Calculated properties

AlGa3Hf2 in Cmmm, V_Hf^{×} by r2SCAN with the RPA's correction => Hf vacancy formation energy with RPA correction 2.30 eV